Relaxed structures from a DFT study of an Al vacancy near the interface of Si3N4 on the polar faces of Al0.25Ga0.75N

They can include metastable forms and reference structures, such as a clean host or a free molecule. Learned potentials proposed many of the starting structures, and made any amorphous part.

A periodic cell (Al19Ga55H21N146Si50, charge -2, net moment 1 μB), relaxed in HSE06:
291
Lattice="11.4786 0 0 -0.4415 11.4701 0 -0.3003 -0.2072 23.7841" pbc="T T T"
H 7.269 10.328 0.011
N 10.205 1.206 0.467
N 0.045 6.635 0.528
N 9.179 4.413 0.672
N 6.996 1.984 0.787
N 3.837 2.719 0.826
N 0.756 3.527 0.833
N 6.097 5.03 0.759
N 2.13 8.906 0.835
N 10.57 9.686 0.815
N 4.311 11.081 0.767
N 1.642 0.421 0.932
N 3.108 5.814 0.933
N 8.312 7.377 0.911
N 5.25 8.047 0.903
N 7.471 10.426 0.994
Ga 8.745 2.505 1.244
Ga 10.147 7.864 1.333
Al 9.254 10.972 1.307
Ga 6.542 0.281 1.429
Ga 3.364 0.898 1.437
Al 0.415 1.68 1.357
Ga 5.692 3.194 1.398
Ga 10.957 4.879 1.392
Ga 7.84 5.58 1.442
Al 4.768 6.274 1.447
Ga 1.797 7.056 1.37
Al 0.846 10.198 1.419
Ga 2.59 4.105 1.452
Ga 6.994 8.636 1.54
Ga 3.907 9.335 1.494
N 8.796 2.527 3.24
N 9.23 10.943 3.213
N 0.368 1.76 3.266
N 5.667 3.329 3.349
N 10.968 4.859 3.299
N 10.11 7.847 3.282
N 0.87 10.086 3.317
N 6.532 0.213 3.367
N 3.499 0.962 3.373
N 2.586 4.067 3.39
N 7.833 5.555 3.359
N 4.832 6.336 3.361
N 1.74 7.117 3.354
N 6.956 8.619 3.44
N 3.907 9.329 3.409
Ga 1.702 0.449 3.943
Ga 10.099 1.245 3.926
Ga 7.003 2.021 3.933
Al 3.048 5.84 3.927
Ga 10.554 9.656 3.93
Ga 3.907 2.759 3.999
Ga 0.812 3.535 3.953
Ga 9.21 4.295 3.956
Al 6.094 5.065 3.973
Ga -0.024 6.62 3.999
Ga 8.34 7.351 3.982
Al 5.223 8.087 4.012
Al 2.147 8.861 3.997
Ga 7.461 10.44 3.97
Ga 4.346 11.153 4.051
N 6.118 5.056 5.849
N 3.009 5.857 5.841
N 1.707 0.468 5.901
N 10.091 1.232 5.864
N 6.995 1.968 5.891
N 3.899 2.762 5.924
N 0.784 3.567 5.891
N 9.262 4.308 5.899
N -0.022 6.573 5.939
N 8.345 7.367 5.907
N 5.206 8.134 5.882
N 2.182 8.852 5.872
N 10.531 9.66 5.855
N 7.432 10.459 5.91
N 4.375 11.134 5.983
Al 6.557 0.218 6.531
Ga 0.393 1.743 6.495
Ga 8.768 2.502 6.52
Ga 5.673 3.27 6.534
Ga 2.578 4.064 6.519
Al 10.996 4.815 6.531
Ga 7.883 5.569 6.505
Ga 4.783 6.331 6.521
Al 1.735 7.114 6.508
Ga 6.984 8.65 6.511
Al 3.897 9.367 6.519
Ga 9.225 10.92 6.545
Ga 10.123 7.896 6.553
Ga 0.836 10.143 6.6
Ga 3.45 0.976 6.666
N 6.6 0.211 8.419
N 0.193 1.94 8.403
N 11.001 4.814 8.424
N 7.844 5.564 8.434
N 1.751 7.079 8.389
N 6.951 8.627 8.449
N 3.935 9.319 8.398
N 3.634 1.084 8.546
N 8.748 2.514 8.456
N 5.683 3.341 8.475
N 2.632 4.029 8.471
N 4.843 6.329 8.475
N 10.083 7.902 8.481
N 0.807 10.032 8.458
N 9.228 10.914 8.49
Ga 9.21 4.317 9.034
Ga -0.027 6.639 9.027
Ga 8.32 7.365 9.029
Al 5.224 8.104 9.035
Ga 4.342 11.13 8.997
Ga 10.045 1.218 9.142
Ga 6.967 2.003 9.091
Al 3.952 2.801 9.065
Al 6.13 5.061 9.06
Ga 3.037 5.83 9.099
Ga 2.135 8.904 9.111
Ga 7.452 10.405 9.086
Ga 0.886 3.57 9.166
Ga 10.617 9.722 9.198
N 6.126 5.016 10.947
N 8.335 7.385 10.94
N 5.208 8.101 10.926
N 3.906 2.789 10.981
N 9.192 4.316 10.96
N 2.968 5.841 11.047
N -0.018 6.649 10.958
N 7.426 10.415 11.043
N 4.261 11.042 10.954
Ga 3.337 0.935 11.118
N 10.05 1.3 11.065
N 7.021 1.981 11.063
N 0.822 3.509 11.138
N 2.172 8.817 11.099
N 10.544 9.755 11.226
N 1.631 0.487 11.523
Ga 10.967 4.874 11.529
Ga 6.442 0.164 11.59
Al 8.767 2.581 11.588
Ga 7.854 5.625 11.59
Ga 4.782 6.285 11.567
Ga 10.097 7.913 11.604
Ga 6.979 8.608 11.576
Al 3.913 9.282 11.606
Al 0.325 1.731 11.738
Ga 5.666 3.239 11.666
Al 1.673 7.082 11.68
Ga 2.609 4.05 11.797
Ga 9.126 11.024 11.762
Ga 0.938 10.144 11.903
H -0.055 1.75 13.292
N 6.075 -0.104 13.406
N 8.894 2.958 13.395
N 10.789 5.189 13.462
N 8.074 5.775 13.506
N 4.986 6.136 13.466
N 9.992 7.805 13.505
N 6.979 8.28 13.467
H 4.08 1.344 13.575
N 1.399 7.124 13.563
N 4.048 8.692 13.576
N 5.614 3.247 13.692
N 2.96 4.267 13.675
N 8.991 0.008 13.819
H 6.578 3.474 13.939
H -0.024 4.526 13.881
Si 9.138 4.564 13.935
H 4.247 9.635 13.946
N 1.561 9.778 13.877
Si 8.394 7.412 14.01
Si 5.479 7.633 14.049
Si -0.214 6.83 14.115
Si 4.577 4.656 14.201
Si 5.388 1.261 14.323
H 0.419 2.676 14.301
Si 2.381 8.323 14.337
H 9.289 10.991 14.362
Si 6.912 11.201 14.492
Si 8.772 1.727 14.568
N 0.557 3.387 15.042
N 7.173 1.381 15.094
Si 2.185 3.887 15.135
Si 0.903 10.594 15.135
N 1.515 0.801 15.387
N 10.673 10.643 15.55
N 9.203 4.33 15.607
N 3.366 2.723 15.735
N 8.465 7.857 15.723
N 4.622 0.401 15.823
N 10.062 1.84 15.773
N 5.688 7.651 15.767
N 6.582 10.18 15.809
N 4.702 4.826 15.95
N -0.383 6.785 15.876
Si 10.605 3.454 16.028
N 2.808 8.036 16.038
Si -0.118 0.813 16.115
Si 3.02 1.155 16.163
H 9.059 5.13 16.203
N 1.952 5.239 16.276
Si 7.032 8.594 16.291
Si 9.81 7.587 16.75
Si 4.543 3.33 16.833
Si 4.376 7.918 16.767
N 1.29 10.039 16.791
Si 5.252 10.849 16.789
H 6.365 1.992 16.864
Si 0.493 5.741 17.009
Si 3.452 5.38 17.061
Si -0.364 10.213 17.166
N 4.253 9.546 17.428
N 11.054 4.212 17.477
Si 2.515 9.157 17.458
N 5.698 2.337 17.565
H 6.809 6.056 17.703
N 2.571 1.354 17.807
N 10.308 8.917 17.8
N -0.162 0.327 17.863
N 9.402 6.44 17.95
N 6.855 0.112 18.043
N 4.064 6.686 17.966
N 7.091 8.761 18.015
N 3.519 3.998 18.074
H 1.992 0.632 18.203
N 0.606 6.738 18.449
H 8.76 2.142 18.487
Si 7.932 6 18.652
Si 7.373 10.354 18.733
Si 2.672 2.733 18.796
Si 10.058 3.892 18.909
Si 5.924 1.278 18.994
N 9.635 2.211 18.999
N 8.353 4.436 19.201
Si 10.569 6.514 19.229
N 2.11 8.837 19.202
Si 10.359 0.688 19.278
N 8.978 10.669 19.37
Si 10.113 9.298 19.494
Si 6.5 8.124 19.571
Si 4.274 6.277 19.676
N 4.984 -0.054 19.813
N 1.292 3.034 19.823
Si 1.604 7.261 19.793
N 10.925 4.98 19.941
N 3.789 2.307 20.006
N 5.427 4.91 20.039
N 2.563 5.857 20.137
N 7.499 6.862 20.108
N 4.897 7.923 20.133
N 6.389 2.49 20.215
N 9.902 7.775 20.177
N 6.639 9.752 20.174
Si 7.101 4.058 20.291
N 2.14 0.315 20.373
Si 1.722 10.06 20.432
Si 1.121 4.658 20.468
N -0.024 9.889 20.452
Si 4.891 3.37 20.61
Si 4.788 9.747 20.65
Si 3.773 0.739 20.654
Si 1.131 1.603 20.904
N 10.991 0.938 21.001
H -0.379 10.708 20.959
Si 8.694 7.374 21.32
N 0.699 7.362 21.408
H 0.155 8.223 21.356
N 3.148 9.89 21.524
Si 7.267 10.092 21.767
N 8.379 0.276 22.024
N 7.351 4.319 22.031
N 0.771 4.829 22.182
N 9.545 6.03 22.214
N 8.203 8.743 22.176
N 4.072 0.942 22.332
N 4.515 3.645 22.269
N 5.537 10.154 22.255
H 7.577 0.817 22.364
Si 9.817 1.256 22.378
N 1.67 2.302 22.392
N 10.111 3.036 22.381
H 5.474 6.139 22.391
Si -0.167 6.239 22.495
Si 8.96 4.405 22.686
Si 5.769 4.748 22.791
Si 4.058 10.833 22.805
Si 3.426 2.414 22.891
Si 0.371 3.35 22.896
H 1.899 8.687 23.6
H 10.225 9.458 23.577
H 7.959 7.334 23.687
H 4.979 7.892 23.668

A periodic cell (Al19Ga55H21N146Si50, charge -3), relaxed in HSE06:
291
Lattice="11.4786 0 0 -0.4415 11.4701 0 -0.3003 -0.2072 23.7841" pbc="T T T"
H 7.266 10.339 0.011
N 10.207 1.204 0.465
N 0.047 6.636 0.527
N 9.179 4.414 0.671
N 6.995 1.983 0.786
N 3.838 2.717 0.828
N 0.758 3.526 0.832
N 6.099 5.029 0.761
N 2.131 8.907 0.839
N 10.572 9.687 0.815
N 4.312 11.081 0.769
N 1.645 0.42 0.92
N 3.11 5.812 0.926
N 8.314 7.378 0.91
N 5.251 8.047 0.904
N 7.472 10.429 0.993
Ga 8.744 2.504 1.252
Ga 10.15 7.865 1.339
Al 9.257 10.972 1.312
Ga 6.541 0.282 1.439
Ga 3.361 0.897 1.448
Al 0.419 1.678 1.362
Ga 5.692 3.192 1.408
Ga 10.959 4.877 1.397
Ga 7.843 5.58 1.446
Al 4.767 6.274 1.45
Ga 1.8 7.054 1.374
Al 0.848 10.202 1.427
Ga 2.593 4.105 1.461
Ga 6.996 8.637 1.541
Ga 3.909 9.337 1.501
N 8.799 2.527 3.238
N 9.233 10.945 3.212
N 0.373 1.76 3.263
N 10.97 4.859 3.298
N 10.113 7.848 3.282
N 0.873 10.091 3.319
N 6.53 0.213 3.373
N 3.497 0.961 3.378
N 5.666 3.328 3.354
N 2.59 4.065 3.393
N 7.835 5.555 3.359
N 4.833 6.336 3.359
N 1.743 7.117 3.351
N 6.959 8.619 3.439
N 3.91 9.332 3.413
Ga 10.107 1.248 3.943
Ga 7.008 2.022 3.943
Al 3.049 5.839 3.936
Ga 10.556 9.66 3.938
Ga 1.699 0.456 3.975
Ga 3.905 2.754 4.018
Ga 0.813 3.53 3.971
Ga 9.214 4.294 3.965
Al 6.096 5.065 3.978
Ga -0.023 6.618 4.006
Ga 8.344 7.351 3.989
Al 5.226 8.087 4.016
Al 2.147 8.862 4.002
Ga 7.466 10.442 3.977
Ga 4.343 11.158 4.069
N 6.119 5.057 5.849
N 3.013 5.859 5.841
N 1.703 0.475 5.915
N 10.089 1.234 5.862
N 6.997 1.97 5.891
N 3.896 2.752 5.943
N 0.784 3.575 5.89
N 9.263 4.311 5.899
N -0.02 6.579 5.938
N 8.347 7.369 5.909
N 5.211 8.132 5.881
N 2.186 8.851 5.871
N 10.533 9.664 5.856
N 7.435 10.458 5.909
N 4.371 11.139 6.001
Al 6.564 0.221 6.53
Ga 8.779 2.501 6.539
Ga 5.676 3.269 6.537
Ga 2.567 4.064 6.527
Al 10.999 4.816 6.547
Ga 7.886 5.569 6.513
Ga 4.783 6.33 6.528
Al 1.735 7.114 6.514
Ga 6.988 8.653 6.518
Al 3.898 9.362 6.519
Ga 0.381 1.756 6.609
Ga 10.128 7.902 6.562
Ga 0.839 10.153 6.61
Ga 9.231 10.932 6.555
Ga 3.423 0.971 6.71
N 6.619 0.212 8.41
N 10.989 4.857 8.428
N 7.84 5.573 8.438
N 1.756 7.072 8.39
N 3.945 9.303 8.392
N 0.263 1.879 8.45
N 8.721 2.524 8.463
N 5.681 3.346 8.471
N 2.622 4.03 8.466
N 4.841 6.326 8.477
N 10.081 7.922 8.486
N 6.954 8.632 8.453
N 0.824 9.998 8.456
N 9.235 10.93 8.493
N 3.661 1.07 8.61
Ga 9.218 4.315 9.027
Ga -0.032 6.647 9.027
Ga 8.325 7.37 9.03
Al 5.231 8.095 9.038
Ga 4.396 11.099 8.985
Ga 10.126 1.267 9.108
Ga 6.971 2.008 9.092
Al 3.953 2.83 9.055
Ga 0.843 3.5 9.123
Al 6.132 5.063 9.06
Ga 3.025 5.814 9.101
Ga 2.145 8.884 9.111
Ga 7.476 10.415 9.086
Ga 10.627 9.747 9.192
Ga 3.288 0.915 10.887
N 6.122 5.014 10.947
N 8.334 7.387 10.944
N 5.209 8.096 10.929
N 4.265 11.029 10.931
N 3.895 2.792 10.961
N 9.188 4.319 10.96
N -0.02 6.658 10.962
N 7.421 10.418 11.044
N 10.043 1.308 11.059
N 7.011 1.98 11.066
N 0.816 3.513 11.133
N 2.966 5.839 11.05
N 2.176 8.812 11.102
N 10.546 9.759 11.225
N 1.641 0.485 11.516
Ga 10.971 4.871 11.51
Ga 6.426 0.166 11.585
Al 8.765 2.578 11.578
Ga 7.853 5.622 11.583
Ga 4.778 6.28 11.563
Ga 10.098 7.92 11.6
Ga 6.979 8.613 11.574
Al 3.914 9.285 11.598
Al 0.329 1.728 11.701
Ga 5.646 3.229 11.655
Al 1.673 7.079 11.679
Ga 9.129 11.038 11.73
Ga 2.598 4.033 11.78
Ga 0.944 10.153 11.886
H -0.035 1.742 13.274
N 6.065 -0.105 13.407
N 8.888 2.958 13.393
N 10.787 5.192 13.457
N 8.072 5.777 13.505
N 4.982 6.137 13.467
N 9.991 7.807 13.506
N 6.977 8.283 13.47
H 4.068 1.356 13.61
N 1.399 7.121 13.567
N 4.047 8.692 13.579
N 5.612 3.252 13.687
N 2.958 4.263 13.67
N 8.979 0.014 13.823
H 6.577 3.483 13.921
H -0.024 4.527 13.865
Si 9.138 4.564 13.926
H 4.246 9.638 13.941
N 1.561 9.775 13.882
Si 8.393 7.412 14.005
Si 5.477 7.633 14.046
Si -0.216 6.828 14.108
Si 4.573 4.654 14.193
Si 5.379 1.262 14.321
H 0.412 2.675 14.285
Si 2.38 8.323 14.334
H 9.279 10.992 14.356
Si 6.904 11.205 14.49
Si 8.764 1.726 14.563
N 0.555 3.379 15.037
N 7.164 1.384 15.097
Si 2.183 3.882 15.126
Si 0.903 10.592 15.134
N 1.514 0.799 15.394
N 9.203 4.332 15.601
N 10.672 10.642 15.552
N 3.361 2.722 15.742
N 8.464 7.857 15.723
N 4.619 0.397 15.836
N 10.055 1.839 15.775
N 5.687 7.649 15.768
N 6.578 10.181 15.811
N 4.699 4.825 15.948
N -0.384 6.785 15.876
Si 10.603 3.453 16.02
N 2.807 8.034 16.04
Si -0.122 0.814 16.109
Si 3.02 1.152 16.165
H 9.066 5.136 16.193
N 1.949 5.234 16.275
Si 7.03 8.594 16.287
Si 9.81 7.588 16.746
Si 4.541 3.33 16.83
Si 4.376 7.915 16.766
N 1.29 10.039 16.797
Si 5.249 10.846 16.79
H 6.36 1.99 16.859
Si 0.491 5.739 17.003
Si 3.449 5.378 17.057
Si -0.365 10.214 17.166
N 4.254 9.541 17.435
N 11.05 4.209 17.473
Si 2.515 9.154 17.457
N 5.698 2.339 17.565
H 6.807 6.057 17.702
N 2.57 1.353 17.812
N 10.308 8.917 17.801
N -0.165 0.328 17.864
N 9.401 6.441 17.949
N 6.857 0.111 18.046
N 4.063 6.682 17.966
N 7.091 8.76 18.015
N 3.519 3.999 18.076
H 1.984 0.634 18.203
N 0.605 6.735 18.448
H 8.766 2.138 18.474
Si 7.932 6 18.649
Si 7.373 10.352 18.733
Si 2.671 2.734 18.795
Si 10.057 3.89 18.904
Si 5.924 1.278 18.991
N 9.632 2.21 19.002
N 8.351 4.436 19.199
Si 10.568 6.513 19.227
N 2.109 8.834 19.204
Si 10.358 0.687 19.279
N 8.978 10.667 19.373
Si 10.114 9.297 19.493
Si 6.499 8.123 19.569
Si 4.272 6.274 19.673
N 4.983 -0.053 19.813
N 1.29 3.033 19.823
Si 1.602 7.259 19.792
N 10.923 4.978 19.938
N 3.786 2.309 20.009
N 5.426 4.909 20.039
N 2.561 5.855 20.137
N 7.499 6.861 20.106
N 4.897 7.921 20.133
N 6.387 2.49 20.214
N 9.903 7.774 20.177
N 6.638 9.75 20.174
Si 7.101 4.058 20.291
N 2.14 0.314 20.375
Si 1.722 10.058 20.433
Si 1.118 4.656 20.467
N -0.024 9.888 20.453
Si 4.89 3.369 20.611
Si 4.787 9.747 20.649
Si 3.773 0.74 20.654
Si 1.131 1.602 20.905
N 10.991 0.937 21.003
H -0.379 10.707 20.959
Si 8.695 7.373 21.319
N 0.698 7.36 21.408
H 0.155 8.221 21.356
N 3.148 9.888 21.525
Si 7.266 10.091 21.767
N 8.378 0.276 22.023
N 7.352 4.318 22.03
N 0.769 4.828 22.18
N 9.544 6.029 22.212
N 8.203 8.742 22.172
N 4.073 0.942 22.331
N 4.516 3.643 22.27
N 5.536 10.154 22.253
H 7.578 0.814 22.37
Si 9.817 1.255 22.384
N 1.672 2.303 22.39
N 10.112 3.035 22.38
H 5.474 6.134 22.391
Si -0.167 6.238 22.498
Si 8.961 4.404 22.688
Si 5.77 4.745 22.795
Si 4.057 10.833 22.809
Si 3.426 2.412 22.895
Si 0.372 3.349 22.898
H 1.902 8.69 23.604
H 10.231 9.46 23.578
H 7.962 7.333 23.686
H 4.978 7.895 23.67

A periodic cell (Al19Ga55H21N146Si50, charge +1, net moment 4 μB), relaxed in HSE06:
291
Lattice="11.4786 0 0 -0.4415 11.4701 0 -0.3003 -0.2072 23.7841" pbc="T T T"
H 7.265 10.322 0.016
N 10.197 1.209 0.472
N 0.038 6.638 0.53
N 9.173 4.415 0.675
N 6.99 1.989 0.797
N 3.831 2.722 0.829
N 0.748 3.53 0.835
N 6.089 5.035 0.758
N 2.122 8.909 0.839
N 10.562 9.689 0.819
N 4.305 11.085 0.771
N 8.303 7.38 0.914
N 5.245 8.049 0.907
N 1.635 0.426 0.976
N 3.1 5.817 0.958
N 7.465 10.427 0.999
Ga 8.742 2.508 1.231
Ga 10.137 7.864 1.318
Al 9.245 10.976 1.299
Ga 6.538 0.284 1.415
Ga 3.367 0.902 1.427
Al 0.4 1.69 1.351
Ga 5.688 3.202 1.384
Ga 2.578 4.105 1.441
Ga 10.949 4.883 1.384
Ga 7.832 5.581 1.433
Al 4.765 6.277 1.444
Ga 1.786 7.059 1.361
Al 0.836 10.194 1.415
Ga 6.986 8.638 1.538
Ga 3.902 9.334 1.481
N 8.786 2.53 3.245
N 9.221 10.946 3.219
N 0.352 1.77 3.274
N 5.663 3.334 3.347
N 10.959 4.862 3.3
N 10.099 7.849 3.283
N 0.858 10.083 3.33
N 6.529 0.216 3.366
N 3.494 0.965 3.384
N 2.575 4.069 3.391
N 7.825 5.558 3.361
N 4.827 6.339 3.369
N 1.73 7.12 3.362
N 6.948 8.623 3.449
N 3.899 9.327 3.408
Ga 1.683 0.458 3.879
Ga 10.082 1.25 3.915
Ga 6.994 2.025 3.915
Ga 0.802 3.545 3.938
Ga 9.2 4.298 3.939
Al 3.042 5.841 3.904
Ga 10.533 9.654 3.905
Ga 3.905 2.775 3.963
Al 6.089 5.067 3.964
Ga -0.035 6.622 3.981
Ga 8.329 7.351 3.967
Al 5.216 8.087 4.006
Al 2.144 8.857 3.976
Ga 7.451 10.443 3.959
Ga 4.35 11.145 4.012
N 3.001 5.855 5.842
N 1.689 0.474 5.899
N 10.079 1.235 5.87
N 6.979 1.969 5.898
N 3.894 2.773 5.907
N 0.777 3.572 5.896
N 9.251 4.31 5.897
N 6.108 5.056 5.855
N -0.032 6.578 5.938
N 8.334 7.371 5.909
N 5.192 8.14 5.891
N 2.173 8.858 5.879
N 10.522 9.662 5.858
N 7.421 10.465 5.919
N 4.372 11.131 5.966
Al 6.546 0.222 6.522
Ga 3.463 0.977 6.486
Ga 0.368 1.764 6.47
Ga 8.752 2.511 6.499
Ga 5.666 3.275 6.52
Ga 2.571 4.066 6.502
Al 10.98 4.821 6.508
Ga 7.874 5.57 6.487
Ga 4.776 6.332 6.505
Al 1.724 7.105 6.48
Ga 10.108 7.888 6.524
Ga 6.976 8.653 6.495
Al 3.896 9.373 6.512
Ga 0.826 10.144 6.47
Ga 9.208 10.927 6.528
N 6.547 0.222 8.437
N 3.71 1.097 8.416
N 0.191 1.938 8.409
N 8.733 2.521 8.45
N 10.984 4.825 8.412
N 7.831 5.569 8.427
N 1.733 7.096 8.38
N 6.946 8.636 8.446
N 3.925 9.336 8.416
N 0.768 9.919 8.418
N 5.639 3.315 8.488
N 2.616 4.026 8.48
N 4.831 6.33 8.473
N 10.097 7.926 8.474
N 9.21 10.926 8.493
Ga 9.195 4.327 9.024
Ga -0.041 6.632 9.025
Ga 8.308 7.367 9.016
Al 5.231 8.096 9.033
Ga 10.014 1.234 9.127
Ga 6.963 2.014 9.092
Al 3.921 2.839 9.136
Ga 0.859 3.604 9.145
Al 6.118 5.058 9.051
Ga 3.036 5.833 9.091
Ga 2.197 8.829 9.147
Ga 7.426 10.409 9.087
Ga 4.342 11.106 9.092
Ga 10.509 9.702 9.237
N 9.195 4.322 10.949
N 6.13 5.014 10.944
N -0.015 6.656 10.95
N 8.342 7.389 10.925
N 5.208 8.102 10.923
N 3.901 2.775 11.027
N 2.969 5.85 11.038
N 7.439 10.416 11.048
N 4.253 11.062 11.026
N 10.066 1.3 11.064
N 7.035 1.989 11.063
N 0.82 3.523 11.124
N 2.179 8.819 11.103
N 10.559 9.765 11.235
N 1.693 0.474 11.537
Ga 10.955 4.89 11.534
Ga 6.482 0.172 11.6
Al 0.324 1.764 11.623
Al 8.777 2.595 11.583
Ga 7.861 5.63 11.59
Ga 4.787 6.284 11.569
Ga 10.092 7.899 11.615
Ga 6.984 8.601 11.577
Al 3.93 9.271 11.642
Ga 5.684 3.251 11.656
Al 1.671 7.071 11.691
Ga 3.54 0.996 11.78
Ga 2.606 4.078 11.805
Ga 9.127 11.029 11.799
Ga 0.929 10.061 11.981
H 0.381 1.446 13.217
N 6.107 -0.013 13.42
H 3.929 1.207 13.367
N 8.962 2.943 13.383
N 10.799 5.197 13.458
N 8.083 5.766 13.499
N 5.01 6.106 13.461
N 9.992 7.81 13.502
N 6.98 8.271 13.457
N 1.393 7.14 13.557
N 4.054 8.681 13.576
N 5.586 3.157 13.728
N 2.953 4.278 13.668
N 9.03 -0.001 13.816
H -0.015 4.53 13.881
Si 9.157 4.564 13.937
N 1.569 9.793 13.866
H 6.549 3.403 13.971
Si 8.395 7.409 14.02
H 4.256 9.607 13.984
Si -0.216 6.835 14.129
Si 5.491 7.611 14.057
Si 4.557 4.653 14.224
H 0.468 2.632 14.335
Si 2.386 8.316 14.35
Si 5.563 1.33 14.419
H 9.323 10.982 14.379
Si 6.956 11.192 14.498
Si 8.831 1.73 14.576
N 0.558 3.391 15.013
N 7.246 1.389 15.127
Si 2.179 3.906 15.138
Si 0.9 10.592 15.147
N 1.524 0.8 15.381
N 9.204 4.311 15.601
N 10.675 10.644 15.55
N 3.372 2.737 15.706
N 8.464 7.854 15.721
N 4.652 0.457 15.767
N 10.103 1.835 15.763
N 5.69 7.653 15.764
N 6.589 10.179 15.795
N -0.388 6.787 15.874
Si 10.618 3.456 16.034
N 4.699 4.834 15.952
N 2.808 8.034 16.03
Si -0.101 0.802 16.151
Si 3.025 1.177 16.151
H 9.033 5.095 16.215
N 1.945 5.253 16.261
Si 7.035 8.591 16.302
Si 4.532 3.341 16.846
Si 9.805 7.582 16.76
Si 4.378 7.927 16.765
N 1.287 10.024 16.777
Si 5.268 10.866 16.784
H 6.404 2.045 16.921
Si 0.49 5.749 17.017
Si 3.439 5.395 17.066
Si -0.368 10.198 17.174
N 4.243 9.574 17.386
N 11.067 4.212 17.473
Si 2.513 9.159 17.468
N 5.683 2.351 17.578
H 6.812 6.052 17.7
N 2.586 1.359 17.791
N 10.296 8.912 17.802
N -0.148 0.317 17.87
N 9.402 6.428 17.949
N 6.841 0.122 18.035
N 4.059 6.699 17.963
N 7.08 8.77 18.014
N 3.495 4.003 18.062
H 2.035 0.621 18.199
N 0.604 6.748 18.445
H 8.728 2.15 18.56
Si 7.93 5.995 18.657
Si 7.365 10.363 18.737
Si 2.672 2.732 18.802
Si 10.061 3.892 18.914
Si 5.9 1.28 19.014
N 9.649 2.212 18.982
N 8.356 4.431 19.205
Si 10.569 6.515 19.235
N 2.112 8.843 19.198
Si 10.359 0.687 19.285
N 8.974 10.674 19.36
Si 10.104 9.298 19.501
Si 6.5 8.126 19.577
Si 4.274 6.28 19.683
N 4.978 -0.065 19.815
N 1.301 3.032 19.83
Si 1.603 7.264 19.795
N 10.934 4.98 19.937
N 3.816 2.294 19.98
N 5.423 4.907 20.032
N 2.563 5.86 20.131
N 7.496 6.862 20.106
N 4.893 7.928 20.129
N 6.396 2.486 20.225
N 9.895 7.774 20.178
N 6.638 9.755 20.176
Si 7.103 4.056 20.296
N 2.137 0.32 20.361
N -0.027 9.891 20.445
Si 1.718 10.064 20.433
Si 1.128 4.66 20.472
Si 4.894 3.368 20.613
Si 3.77 0.733 20.656
Si 4.783 9.742 20.658
Si 1.128 1.601 20.908
N 10.988 0.936 21.003
H -0.383 10.706 20.958
Si 8.689 7.374 21.324
N 0.696 7.364 21.402
H 0.151 8.224 21.352
N 3.14 9.892 21.526
Si 7.263 10.093 21.771
N 8.374 0.278 22.021
N 7.344 4.326 22.034
N 0.773 4.83 22.185
N 9.543 6.03 22.214
N 8.199 8.743 22.181
H 7.566 0.829 22.326
N 4.065 0.945 22.333
N 4.505 3.647 22.267
N 5.532 10.152 22.26
Si 9.809 1.258 22.374
N 1.663 2.297 22.398
N 10.105 3.037 22.382
H 5.461 6.147 22.389
Si -0.17 6.239 22.489
Si 8.955 4.408 22.685
Si 5.76 4.756 22.785
Si 4.053 10.834 22.804
Si 3.419 2.417 22.891
Si 0.364 3.351 22.893
H 1.889 8.691 23.603
H 10.217 9.462 23.581
H 7.946 7.342 23.689
H 4.978 7.893 23.672
